{"formula": "NbCu2Al3", "sg": "P4/mmm", "xc": "HSE", "remark": "doubtful: it includes the strain energy of another functional's geometry", "heat of formation [eV atom⁻¹]": -0.24}
{"formula": "PdAuIn2", "sg": "P4/mmm", "xc": "PET-OMat-S (machine-learned potential)", "heat of formation [eV atom⁻¹]": -0.30}
{"formula": "orthorhombic In3PAsSb", "sg": "C222_1, orthorhombic", "xc": "AM05", "heat of formation [eV atom⁻¹]": -0.16}
{"formula": "rhombohedral Al5P2As2Sb", "sg": "R3m, rhombohedral", "xc": "HSE", "heat of formation [eV atom⁻¹]": -0.56}
{"formula": "tetragonal molybdenum diboride", "sg": "I4_1/amd, tetragonal", "xc": "MACE-MPA-0 (machine-learned potential)", "heat of formation [eV atom⁻¹]": -0.31, "experiment": "MoB2 (hexagonal, P6/mmm): formation enthalpy -96.3 kJ/mol (298 K)"}
{"formula": "Mg2YSi2", "sg": "I4/mmm", "xc": "HSE", "remark": "doubtful: it includes the strain energy of another functional's geometry", "heat of formation [eV atom⁻¹]": -0.40}
{"formula": "Ta2CrCo3", "sg": "R-3m", "xc": "HSE", "heat of formation [eV atom⁻¹]": 0.37}
{"formula": "H3OCl", "sg": "R3m", "xc": "SCAN+rVV10", "remark": "doubtful: it relaxed to a cell whose proportions differ from the given one's by over 8%", "heat of formation [eV atom⁻¹]": -0.99}
{"formula": "trigonal Ti3Se5Te", "sg": "P3m1, trigonal", "xc": "BEEF-vdW", "heat of formation [eV atom⁻¹]": -1.03}
{"formula": "PbGe2SSe2", "sg": "P-3m1", "xc": "r²SCAN", "heat of formation [eV atom⁻¹]": -0.28}
{"formula": "cubic Sc-Pd-Cu compound ScPdCu4", "sg": "F-43m, cubic", "xc": "AM05", "heat of formation [eV atom⁻¹]": -0.34}
{"formula": "monoclinic scandium indium aluminum nitride (ScInAl2N4)", "sg": "Cm, monoclinic", "xc": "RPA@r2SCAN", "heat of formation [eV atom⁻¹]": -1.06}
{"formula": "KRb3AuICl2", "sg": "Pm", "xc": "GGA-PBEsol", "heat of formation [eV atom⁻¹]": -1.40}
{"formula": "tetragonal GaBaGeF", "sg": "P4/nmm, tetragonal", "xc": "HSE", "heat of formation [eV atom⁻¹]": -1.76}
{"formula": "KAuS", "sg": "Cmcm", "xc": "vdW-DF3-opt2", "heat of formation [eV atom⁻¹]": -0.82}
{"formula": "Sr2AlFeO6", "sg": "Fm-3m", "xc": "TPSS", "remark": "not the ground state", "heat of formation [eV atom⁻¹]": -2.42}